## glassy La0.59Hf0.41O1.71
r²SCAN results
remark: a learned potential made the glass
low-frequency dielectric constant: 23.376

## amorphous SiAlOxNy (Si:Al = 76:24, O:N = 43:57)
r²SCAN results
remark: a learned potential made the glass
low-frequency dielectric constant: 7.089

## amorphous SiAlOxNy (Si:Al = 75:25, O:N = 87:13)
r²SCAN results
remark: a learned potential made the glass
low-frequency dielectric constant: 5.041

## amorphous Hf₀.₈₂La₀.₀₉Sc₀.₀₉O₁.₉₁
r²SCAN results
remark: a learned potential made the glass
low-frequency dielectric constant: 21.581